At the r2SCAN level, MgLaCu2 (space group Fm-3m, no. 225) ((111) in-plane biaxial strain of +3.6%, no out-of-plane cell relaxation) shows an average nearest-neighbor distance of 2.848 Å, a shortest center-to-vertex distance in the Mg coordination polyhedron of 2.792 Å and a maximum first-shell bond length around magnesium of 3.138 Å. According to r2SCAN, vanadium monoboride (space group Cmcm, no. 63) (cell parameters taken from TiB) has an average nearest-neighbor distance of 2.094 Å and an average nearest-neighbor distance at the 7-coordinate V site of 2.385 Å. According to HSE06, CdZn5S4Se2 (space group P3m1) (+2.25% shear strain between [11-20] and [1-100]) has an average nearest-neighbor distance of 2.389 Å, a shortest center-to-vertex distance in the Cd coordination polyhedron of 2.529 Å and a maximum first-shell bond length around cadmium of 2.576 Å. At the HSE06 level, MgCdSe2 (space group R3m) (-3.6% uniaxial strain along [0001], other dimensions held) shows an average nearest-neighbor distance of 2.561 Å, a shortest center-to-vertex distance in the Cd coordination polyhedron of 2.620 Å and a maximum first-shell bond length around cadmium of 2.625 Å. According to r2SCAN, GaBAs2 (space group P3m1, no. 156) ((0001) in-plane biaxial strain of +2.4%, no out-of-plane cell relaxation) has an average nearest-neighbor distance of 2.212 Å, a shortest center-to-vertex distance in the B coordination polyhedron of 2.098 Å and a maximum first-shell bond length around boron of 2.273 Å. According to HSE06+D3, 2H-WS2 (space group P63/mmc) (+2.25% shear strain between [0001] and [1-100]) has an average nearest-neighbor distance of 2.390 Å, a shortest center-to-vertex distance in the S coordination polyhedron of 2.390 Å and a maximum first-shell bond length around sulfur of 2.392 Å. According to r2SCAN, HgZn7S6Te2 (space group P3m1, no. 156) ((0001) in-plane biaxial strain of +3%, no out-of-plane cell relaxation) has an average nearest-neighbor distance of 2.414 Å, a shortest center-to-vertex distance in the Te coordination polyhedron of 2.594 Å and a maximum first-shell bond length around tellurium of 2.674 Å. According to r2SCAN, NbAgCu4 (space group F-43m) (on the lattice of NbRuCu4) has an average nearest-neighbor distance of 2.510 Å and an average nearest-neighbor distance at the 16-coordinate Ag site of 2.814 Å. At the r2SCAN level, Zr5VC6 (space group P-3m1, no. 164) (cell parameters taken from Ta5VC6) shows an average nearest-neighbor distance of 2.198 Å and an average nearest-neighbor distance at the 6-coordinate Zr site of 2.233 Å. According to r2SCAN, Ga4N3As (space group P3m1, no. 156) (+3% [1-100] uniaxial strain, lateral dimensions fixed) has an average nearest-neighbor distance of 2.014 Å, a shortest center-to-vertex distance in the As coordination polyhedron of 2.301 Å and a maximum first-shell bond length around arsenic of 2.479 Å. According to r2SCAN, LiCa2PSe (space group P4/mmm, no. 123) ((001) in-plane biaxial strain of -4.5%, no out-of-plane cell relaxation) has an average nearest-neighbor distance of 2.611 Å, a shortest center-to-vertex distance in the Ca coordination polyhedron of 2.585 Å and a maximum first-shell bond length around calcium of 2.585 Å. At the r2SCAN level, ScYAl2N4 (space group P2/m, no. 10) (cell parameters taken from ScInAl2N4) shows an average nearest-neighbor distance of 2.107 Å and an average nearest-neighbor distance at the 6-coordinate Y site of 2.278 Å. According to HSE06, InGa2Al2P5 (space group I-4m2, no. 119) (cell parameters taken from InGa2Al2As5) has an average nearest-neighbor distance of 2.482 Å and an average nearest-neighbor distance at the 4-coordinate P site of 2.499 Å. At the r2SCAN level, VMo3N4 (space group P-6m2, no. 187) (sheared by +1.2% between the [0001] and [1-100] axes) shows an average nearest-neighbor distance of 2.105 Å, a shortest center-to-vertex distance in the Mo coordination polyhedron of 2.110 Å and a maximum first-shell bond length around molybdenum of 2.241 Å. At the r2SCAN level, RhNiHg2 (space group P4/mmm, no. 123) (cell parameters taken from RhNiZn2) shows an average nearest-neighbor distance of 2.534 Å and an average nearest-neighbor distance at the 8-coordinate Hg site of 2.534 Å. At the r2SCAN level, Cs2BaCl2Br2 (space group I4/mmm) (on the lattice of Cs2PbCl2Br2) shows an average nearest-neighbor distance of 3.092 Å and an average nearest-neighbor distance at the 6-coordinate Ba site of 2.933 Å. According to r2SCAN, dizinc titanate (space group Fd-3m, no. 227) (cell parameters taken from Zn2HfO4) has an average nearest-neighbor distance of 1.955 Å and an average nearest-neighbor distance at the 4-coordinate Ti site of 1.871 Å. At the r2SCAN level, Cd2Pb2P3Sb (space group C2, no. 5) (cell parameters taken from Cd2Sn2P3Sb) shows an average nearest-neighbor distance of 2.572 Å and an average nearest-neighbor distance at the 4-coordinate Pb site of 2.657 Å. At the r2SCAN level, BaCaZnTe3 (space group Cmcm, no. 63) (sheared by +4.5% between the [001] and [100] axes) shows an average nearest-neighbor distance of 2.887 Å, a shortest center-to-vertex distance in the Zn coordination polyhedron of 2.638 Å and a maximum first-shell bond length around zinc of 2.773 Å. According to HSE06, FrOsF6 (space group R-3m) (+2% biaxial strain in the (10-10) plane, other dimensions held) has an average nearest-neighbor distance of 2.055 Å, a shortest center-to-vertex distance in the F coordination polyhedron of 1.881 Å and a maximum first-shell bond length around fluorine of 1.881 Å. At the r2SCAN level, Ga4PAs3 (space group Amm2, no. 38) (cell parameters taken from In4PAs3) shows an average nearest-neighbor distance of 2.595 Å and an average nearest-neighbor distance at the 4-coordinate Ga site of 2.623 Å. According to r2SCAN+D3(BJ), Ga5Al3TeSe7 (space group P3m1, no. 156) ((0001) in-plane biaxial strain of -2.25%, no out-of-plane cell relaxation) has an average nearest-neighbor distance of 2.442 Å, a shortest center-to-vertex distance in the Se coordination polyhedron of 2.428 Å and a maximum first-shell bond length around selenium of 2.441 Å. At the r2SCAN level, CuPO2 (space group I-42d, no. 122) (cell parameters taken from CuBO2) shows an average nearest-neighbor distance of 1.727 Å and an average nearest-neighbor distance at the 4-coordinate P site of 1.699 Å. At the r2SCAN level, Ir3Zn (space group P-6m2) (on the lattice of Co3Zn) shows an average nearest-neighbor distance of 2.471 Å and an average nearest-neighbor distance at the 12-coordinate Ir site of 2.533 Å.